Calculated properties

Crystal & Case & Functional & Remark & Result \\
\hline
solid Ti(C13H28N3)(C5H5)2 (C13H28N3 has SMILES CC(C)N=C([N-]C(C)C)N(C(C)C)C(C)C) & molecular crystal, space group P21/c, 4 formula units per primitive cell & r²SCAN+rVV10//rev-vdW-DF2 & the same calculation in rev-vdW-DF2 missed its lab check on differences between like compounds & static sublimation energy without vibrational contributions 148.6 kJ mol⁻¹; sublimation enthalpy at 298 K, estimated as the static lattice energy magnitude minus 2RT 143.7 kJ mol⁻¹ \\
solid Ru(C5Me5)(C6H9O) (C6H9O has SMILES C=C(C)C=C(C)[O-]) & molecular crystal, space group P212121, 4 formula units per primitive cell & rev-vdW-DF2 & this method missed its lab check on differences between like compounds; this functional's sublimation energies depend on the pseudopotentials & static sublimation energy without vibrational contributions 115.0 kJ mol⁻¹; sublimation enthalpy at 298 K, estimated as the static lattice energy magnitude minus 2RT 110.0 kJ mol⁻¹; ΔE (crystal → unrelaxed gas-phase molecules) 119.3 kJ mol⁻¹; energy of the gas-phase optimised molecule relative to the isolated molecule in its crystal conformation -4.3 kJ mol⁻¹ \\
release of one mole of TaI$_5$ gas from 1/2 mol of crystalline Ta$_2$I$_{10}$ & molecular crystal, space group P-1, 1 formula unit per primitive cell, hypothetical packing copied from the Nb analogue & rev-vdW-DF2 & this method missed its lab check on differences between like compounds; this functional's sublimation energies depend on the pseudopotentials & static sublimation energy without vibrational contributions 141.0 kJ mol⁻¹; molar sublimation enthalpy Δ_subH_m(298 K) 136.1 kJ mol⁻¹ \\
solid Zr(C6H10NO2)2(OtBu)2 (C6H10NO2 has SMILES CC([O-])=CC(=O)N(C)C) & molecular crystal, space group C2/c, 2 formula units per primitive cell, hypothetical packing copied from the Ti analogue & r²SCAN-D4//rev-vdW-DF2 & the same calculation in rev-vdW-DF2 missed its lab check on differences between like compounds & static sublimation energy without vibrational contributions 142.8 kJ mol⁻¹; molar sublimation enthalpy Δ_subH_m(298 K) 137.6 kJ mol⁻¹; dispersion component (D4) of the static energy of sublimation 87.9 kJ mol⁻¹ \\
solid Ir(C5H6ClO2)3 (C5H6ClO2 has SMILES CC(=O)C(Cl)=C(C)[O-]) & molecular crystal, space group C2/c, 2 formula units per primitive cell, hypothetical packing copied from the Fe analogue & r²SCAN+rVV10//rev-vdW-DF2 & the same calculation in rev-vdW-DF2 missed its lab check on differences between like compounds & static sublimation energy without vibrational contributions 154.0 kJ mol⁻¹; sublimation enthalpy at 298 K, estimated as the static lattice energy magnitude minus 2RT 149.0 kJ mol⁻¹ \\
solid Ca(diglyme)(C2H12B2N)2 (C2H12B2N has SMILES [BH3-][N+]([BH3-])(C)C) & molecular crystal, space group Pnma, 4 formula units per primitive cell & rev-vdW-DF2 & this method missed its lab check on differences between like compounds; this functional's sublimation energies depend on the pseudopotentials & static sublimation energy without vibrational contributions 150.2 kJ mol⁻¹; sublimation enthalpy at 298 K, estimated as the static lattice energy magnitude minus 2RT 145.3 kJ mol⁻¹; ΔE (crystal → unrelaxed gas-phase molecules) 157.1 kJ mol⁻¹; energy of the gas-phase optimised molecule relative to the isolated molecule in its crystal conformation -6.9 kJ mol⁻¹ \\
sublimation 1/2 Zn2(C6H12NS2)4(s) → ZnC12H24N2S4(g) (C6H12NS2 has SMILES CCN(C(=S)[S-])C(C)C) & molecular crystal, space group P21/c, 2 formula units per primitive cell & r²SCAN-D4//rev-vdW-DF2 & the same calculation in rev-vdW-DF2 missed its lab check on differences between like compounds & static sublimation energy without vibrational contributions 148.8 kJ mol⁻¹; molar sublimation enthalpy Δ_subH_m(298 K) 146.1 kJ mol⁻¹ \\
solid Ir(C15H27Si)(C6H10) (C15H27Si has SMILES Cc1c(C)c([Si](C)(C)C(C)(C)C)[c-](C)c1C, C6H10 has SMILES C=C(C)C(=C)C) & molecular crystal, space group P-1, 2 formula units per primitive cell, hypothetical packing copied from the Rh analogue & rev-vdW-DF2 & this method missed its lab check on differences between like compounds; this functional's sublimation energies depend on the pseudopotentials & static sublimation energy without vibrational contributions 126.8 kJ mol⁻¹; sublimation enthalpy at 298 K, estimated as the static lattice energy magnitude minus 2RT 121.8 kJ mol⁻¹; ΔE (crystal → unrelaxed gas-phase molecules) 129.9 kJ mol⁻¹; energy of the gas-phase optimised molecule relative to the isolated molecule in its crystal conformation -3.1 kJ mol⁻¹ \\
sublimation 1/2 Al2(C12H27O4Si)2(Me)4(s) → AlC14H33O4Si(g) (C12H27O4Si has SMILES CC(C)(C)O[Si]([O-])(OC(C)(C)C)OC(C)(C)C) & molecular crystal, space group Pnn2, 2 formula units per primitive cell & r²SCAN-D4//rev-vdW-DF2 & the same calculation in rev-vdW-DF2 missed its lab check on differences between like compounds & static sublimation energy without vibrational contributions 152.9 kJ mol⁻¹; sublimation enthalpy at 298 K, estimated as the static lattice energy magnitude minus 2RT 148.0 kJ mol⁻¹ \\
solid Ta(C5H15N2Si)2(C7H7)(NtBu) (C5H15N2Si has SMILES CN(C)[N-][Si](C)(C)C, C7H7 has SMILES [CH2-]c1ccccc1) & molecular crystal, space group P21/c, 4 formula units per primitive cell & r²SCAN+rVV10//rev-vdW-DF2 & the same calculation in rev-vdW-DF2 missed its lab check on differences between like compounds & static sublimation energy without vibrational contributions 150.7 kJ mol⁻¹; sublimation enthalpy at 298 K, estimated as the static lattice energy magnitude minus 2RT 145.8 kJ mol⁻¹ \\
solid Ti(C8H16O2S)2 (C8H16O2S has SMILES CC(C)([O-])CSCC(C)(C)[O-]) & molecular crystal, space group C2/c, 2 formula units per primitive cell & r²SCAN-D4//rev-vdW-DF2 & the same calculation in rev-vdW-DF2 missed its lab check on differences between like compounds & static sublimation energy without vibrational contributions 120.8 kJ mol⁻¹; sublimation enthalpy at 298 K, estimated as the static lattice energy magnitude minus 2RT 115.8 kJ mol⁻¹; dispersion component (D4) of the static energy of sublimation 82.5 kJ mol⁻¹ \\
solid In(OtBu)3(C2H7N) (C2H7N has SMILES CNC) & molecular crystal, space group P21/c, 4 formula units per primitive cell, hypothetical packing copied from the Ga analogue, an ordered model of a disordered crystal & r²SCAN+rVV10//rev-vdW-DF2 & the same calculation in rev-vdW-DF2 missed its lab check on differences between like compounds; the real compound may be bridged, and far less volatile & static sublimation energy without vibrational contributions 130.3 kJ mol⁻¹; sublimation enthalpy at 298 K, estimated as the static lattice energy magnitude minus 2RT 125.4 kJ mol⁻¹ \\
the sublimation 1/2 Ga2(C2H7N2)2(Me)4(s) → GaC4H13N2(g) (C2H7N2 has SMILES CN(C)[NH-]) & molecular crystal, space group P-1, 1 formula unit per primitive cell & PBE0-D4//rev-vdW-DF2 & the same calculation in rev-vdW-DF2 missed its lab check on differences between like compounds & static sublimation energy without vibrational contributions 141.1 kJ mol⁻¹; molar sublimation enthalpy Δ_subH_m(298 K) 133.3 kJ mol⁻¹ \\
solid Ir(nbd)(C5H5) & molecular crystal, space group C2/c, 8 formula units per primitive cell, hypothetical packing copied from the Co analogue, an ordered model of a disordered crystal & PBE0-D4//rev-vdW-DF2 & the same calculation in rev-vdW-DF2 missed its lab check on differences between like compounds & static sublimation energy without vibrational contributions 91.1 kJ mol⁻¹; sublimation enthalpy at 298 K, estimated as the static lattice energy magnitude minus 2RT 86.1 kJ mol⁻¹; dispersion component (D4) of the static energy of sublimation 100.5 kJ mol⁻¹ \\
solid Hf(C5Me5)(iPr-famd)Cl2 & molecular crystal, space group P212121, 4 formula units per primitive cell, hypothetical packing copied from the Zr analogue, an ordered model of a disordered crystal & r²SCAN-D4//rev-vdW-DF2 & the same calculation in rev-vdW-DF2 missed its lab check on differences between like compounds & static sublimation energy without vibrational contributions 115.8 kJ mol⁻¹; sublimation enthalpy at 298 K, estimated as the static lattice energy magnitude minus 2RT 110.9 kJ mol⁻¹; dispersion component (D4) of the static energy of sublimation 71.2 kJ mol⁻¹ \\
solid Ga(PMe3)ClH2 & molecular crystal, space group P21, 2 formula units per primitive cell & PBE0-D4//rev-vdW-DF2 & the same calculation in rev-vdW-DF2 missed its lab check on differences between like compounds & static sublimation energy without vibrational contributions 98.2 kJ mol⁻¹; molar sublimation enthalpy Δ_subH_m(298 K) 93.2 kJ mol⁻¹; dispersion component (D4) of the static energy of sublimation 69.3 kJ mol⁻¹ \\
solid Co(C15H21Si) (C15H21Si has SMILES CC1=C(C)C(C[Si](C)(C)c2ccc[cH-]2)=C1C) & molecular crystal, space group P-1, 4 formula units per primitive cell & PBE0-D4//rev-vdW-DF2 & the same calculation in rev-vdW-DF2 missed its lab check on differences between like compounds & static sublimation energy without vibrational contributions 89.2 kJ mol⁻¹; sublimation enthalpy at 298 K, estimated as the static lattice energy magnitude minus 2RT 84.3 kJ mol⁻¹; dispersion component (D4) of the static energy of sublimation 99.7 kJ mol⁻¹ \\
sublimation 1/2 Zn2(C10H14NO)2(Et)2(s) → ZnC12H19NO(g) (C10H14NO has SMILES Cc1cccc(CC(C)(C)[O-])n1) & molecular crystal, space group P1, 1 formula unit per primitive cell & PBE0-D4//rev-vdW-DF2 & the same calculation in rev-vdW-DF2 missed its lab check on differences between like compounds & static sublimation energy without vibrational contributions 156.8 kJ mol⁻¹; sublimation enthalpy at 298 K, estimated as the static lattice energy magnitude minus 2RT 151.8 kJ mol⁻¹ \\
the sublimation 1/2 Sn2(NEt2)2(Me)4Cl2(s) → SnC6ClH16N(g) & molecular crystal, space group C2/c, 4 formula units per primitive cell & rev-vdW-DF2 & this method missed its lab check on differences between like compounds; this functional's sublimation energies depend on the pseudopotentials & static sublimation energy without vibrational contributions 108.9 kJ mol⁻¹; sublimation enthalpy at 298 K, estimated as the static lattice energy magnitude minus 2RT 104.0 kJ mol⁻¹ \\
Fe$_2$(CO)$_6$(S$_2$) as a crystalline solid & molecular crystal, space group P-1, 2 formula units per primitive cell & rev-vdW-DF2 & this method missed its lab check on differences between like compounds; this functional's sublimation energies depend on the pseudopotentials & static sublimation energy without vibrational contributions 86.9 kJ mol⁻¹; molar sublimation enthalpy Δ_subH_m(298 K) 82.1 kJ mol⁻¹; ΔE (crystal → unrelaxed gas-phase molecules) 87.9 kJ mol⁻¹; energy of the gas-phase optimised molecule relative to the isolated molecule in its crystal conformation -1.0 kJ mol⁻¹ \\
sublimation 1/2 Ti2(C6H15NSi)2(NMe2)4(s) → TiC10H27N3Si(g) (C6H15NSi has SMILES CC(C)(C)[Si](C)(C)[N-2]) & molecular crystal, space group P21/c, 2 formula units per primitive cell & PBE0-D4//rev-vdW-DF2 & the same calculation in rev-vdW-DF2 missed its lab check on differences between like compounds & static sublimation energy without vibrational contributions 283.3 kJ mol⁻¹; molar sublimation enthalpy Δ_subH_m(298 K) 279.3 kJ mol⁻¹ \\
solid Al2(C5H12N2)(Me)4 & molecular crystal, space group P2/c, 2 formula units per primitive cell & r²SCAN+rVV10//rev-vdW-DF2 & the same calculation in rev-vdW-DF2 missed its lab check on differences between like compounds & static sublimation energy without vibrational contributions 111.9 kJ mol⁻¹; molar sublimation enthalpy Δ_subH_m(298 K) 106.9 kJ mol⁻¹ \\
solid C3H6Cl6Si3 (SMILES Cl[Si]1(Cl)C[Si](Cl)(Cl)C[Si](Cl)(Cl)C1) & molecular crystal, space group P-1, 2 formula units per primitive cell & rev-vdW-DF2 & this method missed its lab check on differences between like compounds; this functional's sublimation energies depend on the pseudopotentials & static sublimation energy without vibrational contributions 107.5 kJ mol⁻¹; molar sublimation enthalpy Δ_subH_m(298 K) 103.1 kJ mol⁻¹; ΔE (crystal → unrelaxed gas-phase molecules) 111.7 kJ mol⁻¹; energy of the gas-phase optimised molecule relative to the isolated molecule in its crystal conformation -4.1 kJ mol⁻¹ \\
Mn(CO)5I in the solid state & molecular crystal, space group Cmcm, 2 formula units per primitive cell & rev-vdW-DF2 & this method missed its lab check on differences between like compounds; this functional's sublimation energies depend on the pseudopotentials & static sublimation energy without vibrational contributions 71.7 kJ mol⁻¹; molar sublimation enthalpy Δ_subH_m(298 K) 66.9 kJ mol⁻¹; ΔE (crystal → unrelaxed gas-phase molecules) 72.9 kJ mol⁻¹; energy of the gas-phase optimised molecule relative to the isolated molecule in its crystal conformation -1.2 kJ mol⁻¹ \\
solid Ni(C12H28NP2SeTe)2 (C12H28NP2SeTe has SMILES CC(C)P(=[Se])(N=P([Te-])(C(C)C)C(C)C)C(C)C) & molecular crystal, space group P-1, 1 formula unit per primitive cell & PBE0-D4//rev-vdW-DF2 & the same calculation in rev-vdW-DF2 missed its lab check on differences between like compounds & static sublimation energy without vibrational contributions 193.5 kJ mol⁻¹; molar sublimation enthalpy Δ_subH_m(298 K) 191.7 kJ mol⁻¹; dispersion component (D4) of the static energy of sublimation 220.7 kJ mol⁻¹ \\
solid Ga(hfac)(Me)2 & molecular crystal, space group I41/a, 8 formula units per primitive cell, hypothetical packing copied from the In analogue, an ordered model of a disordered crystal & r²SCAN+rVV10//rev-vdW-DF2 & the same calculation in rev-vdW-DF2 missed its lab check on differences between like compounds & static sublimation energy without vibrational contributions 81.8 kJ mol⁻¹; sublimation enthalpy at 298 K, estimated as the static lattice energy magnitude minus 2RT 76.9 kJ mol⁻¹ \\
GeBr$_4$ as a crystalline solid & molecular crystal, space group P21/c, 4 formula units per primitive cell & r²SCAN-D4//rev-vdW-DF2 & the same calculation in rev-vdW-DF2 missed its lab check on differences between like compounds & static sublimation energy without vibrational contributions 53.7 kJ mol⁻¹; molar sublimation enthalpy Δ_subH_m(298 K) 48.8 kJ mol⁻¹; dispersion component (D4) of the static energy of sublimation 35.3 kJ mol⁻¹ \\
solid C3H9Cl3N2Si (SMILES CN(C)N(C)[Si](Cl)(Cl)Cl) & molecular crystal, space group P21/c, 4 formula units per primitive cell & rev-vdW-DF2 & this method missed its lab check on differences between like compounds; this functional's sublimation energies depend on the pseudopotentials & static sublimation energy without vibrational contributions 81.8 kJ mol⁻¹; molar sublimation enthalpy Δ_subH_m(298 K) 76.8 kJ mol⁻¹; ΔE (crystal → unrelaxed gas-phase molecules) 82.9 kJ mol⁻¹; energy of the gas-phase optimised molecule relative to the isolated molecule in its crystal conformation -1.0 kJ mol⁻¹ \\
sublimation Cu3(C5HF6N2)3(s) → Cu3(C5HF6N2)3(g) (C5HF6N2 has SMILES FC(F)(F)c1cc(C(F)(F)F)[n-]n1) & molecular crystal, space group P-1, 2 formula units per primitive cell & r²SCAN+rVV10//rev-vdW-DF2 & the same calculation in rev-vdW-DF2 missed its lab check on differences between like compounds & static sublimation energy without vibrational contributions 195.8 kJ mol⁻¹; molar sublimation enthalpy Δ_subH_m(298 K) 191.0 kJ mol⁻¹ \\
solid Zr(C11H23N2)(C5Me5)(Me)2 (C11H23N2 has SMILES CCN=C([N-]C(C)(C)C)C(C)(C)C) & molecular crystal, space group P21/c, 4 formula units per primitive cell, an ordered model of a disordered crystal & rev-vdW-DF2 & this method missed its lab check on differences between like compounds; this functional's sublimation energies depend on the pseudopotentials & static sublimation energy without vibrational contributions 136.5 kJ mol⁻¹; sublimation enthalpy at 298 K, estimated as the static lattice energy magnitude minus 2RT 131.5 kJ mol⁻¹; ΔE (crystal → unrelaxed gas-phase molecules) 140.2 kJ mol⁻¹; energy of the gas-phase optimised molecule relative to the isolated molecule in its crystal conformation -3.7 kJ mol⁻¹ \\
solid Ru(tfac)2(CO)2 & molecular crystal, space group P-1, 2 formula units per primitive cell, an ordered model of a disordered crystal & PBE0-D4//rev-vdW-DF2 & the same calculation in rev-vdW-DF2 missed its lab check on differences between like compounds & static sublimation energy without vibrational contributions 98.0 kJ mol⁻¹; molar sublimation enthalpy Δ_subH_m(298 K) 92.8 kJ mol⁻¹; dispersion component (D4) of the static energy of sublimation 107.2 kJ mol⁻¹ \\
the sublimation 1/2 Rh2(C11H19N2)4(s) → RhC22H38N4(g) (C11H19N2 has SMILES CC(C)(C)c1cc(C(C)(C)C)[n-]n1) & molecular crystal, space group C2/c, 2 formula units per primitive cell & rev-vdW-DF2 & this method missed its lab check on differences between like compounds; this functional's sublimation energies depend on the pseudopotentials & static sublimation energy without vibrational contributions 323.5 kJ mol⁻¹; molar sublimation enthalpy Δ_subH_m(298 K) 318.0 kJ mol⁻¹ \\